Calculated properties

With PBEsol, we obtain for the Ba-Ir-Pt compound Ba₂Ir₃Pt (R3̄m, no. 166) a near-Fermi-level density of states (DOS, window half-width ≈ 0.4 eV) of 0.838 states/eV per atom.

Calculations on PbGe₁₀C₃ (Imm2, no. 44) with GFN1-xTB (tight binding) yield a near-Fermi-level density of states (DOS, window half-width ≈ 0.4 eV) of 0.269 states/eV per atom.

With PBEsol, we obtain for the Mn-Ir-Zn compound MnIrZn₄ (C2/m, no. 12) ([100] axis strained uniaxially by +1%) a near-Fermi-level density of states (DOS, window half-width ≈ 0.4 eV) of 0.358 states/eV per atom, a maximum local spin moment of 3.514 μB, an E(ε) − E(0) of 0.742 meV/atom and a uniaxial stress (tension positive) of 1.778 GPa.

Calculations on Ag₃Cd₂BiO₆ (silver cadmium bismuth oxide) (C2/m, no. 12) with AM05 yield a near-Fermi-level density of states (DOS, window half-width ≈ 0.4 eV) of 0.242 states/eV per atom.

Calculations on NbMo₃S₇Se (P3m1, no. 156) with r2SCAN yield a near-Fermi-level density of states (DOS, window half-width ≈ 0.4 eV) of 0.202 states/eV per atom.

With PBEsol, we obtain for TaOsP (tantalum osmium phosphide) (Pnma, no. 62) a near-Fermi-level density of states (DOS, window half-width ≈ 0.4 eV) of 0.383 states/eV per atom.

Calculations on BaCaPb4 (Pnma) with HISS+SOC yield a near-Fermi-level density of states (DOS, window half-width ≈ 0.4 eV) of 0.398 states/eV per atom.

With r2SCAN, we obtain for Zr₂Ti₂Ru₃N₇ (zirconium titanium ruthenium nitride) (R3m, no. 160) (-1% equibiaxial strain in (0001)) a near-Fermi-level density of states (DOS, window half-width ≈ 0.4 eV) of 0.322 states/eV per atom, an E(ε) − E(0) of 3.551 meV/atom and a mean in-plane stress (negative in compression) of -5.175 GPa.

Calculations on Mn₅C₂ (manganese carbide) (C2/c, no. 15) with BLYP yield a near-Fermi-level density of states (DOS, window half-width ≈ 0.4 eV) of 1.161 states/eV per atom.

With PBEsol, we obtain for Mn₆C₂O (Cmmm, no. 65) a near-Fermi-level density of states (DOS, window half-width ≈ 0.4 eV) of 0.928 states/eV per atom, a DOS spin polarization near E_F of 3.44 %, a maximum local spin moment of 2.274 μB and an energy relative to the P42/mnm ordering of -3.123 meV/atom.

With r2SCAN, we obtain for NpNi2 (R-3m) a near-Fermi-level density of states (DOS, window half-width ≈ 0.4 eV) of 1.112 states/eV per atom and a maximum local spin moment of 3.612 μB.

With r2SCAN, we obtain for the Mn-Fe-Pd-Ni compound Mn₃Fe₃Pd₂Ni₄ (P2/m, no. 10) a near-Fermi-level density of states (DOS, window half-width ≈ 0.4 eV) of 0.559 states/eV per atom, a DOS spin polarization near E_F of -49.61 % and a maximum local spin moment of 3.749 μB.

With rev-vdW-DF2, we obtain for NbV₂S₂Se₄ (P3m1, no. 156) (non-spin-polarized) (remark: doubtful: the average over energy may be far from the value at the Fermi level itself, and can even change the other way) a near-Fermi-level density of states (DOS, window half-width ≈ 0.4 eV) of 0.776 states/eV per atom.

Calculations on BaSrZrTaO₆ (I4̄m2, no. 119) with LDA yield a near-Fermi-level density of states (DOS, window half-width ≈ 0.4 eV) of 0.191 states/eV per atom.

With PBEsol, we obtain for the Hf-Ta-Au compound Hf₃TaAu₈ (Immm, no. 71) a near-Fermi-level density of states (DOS, window half-width ≈ 0.4 eV) of 0.376 states/eV per atom.

With LDA, we obtain for the Np-Cu-Al compound NpCu₄Al₈ (I4/mmm, no. 139) (+4.5% equibiaxial strain in (001)) a near-Fermi-level density of states (DOS, window half-width ≈ 0.4 eV) of 0.743 states/eV per atom and a DOS spin polarization near E_F of 54.17 %.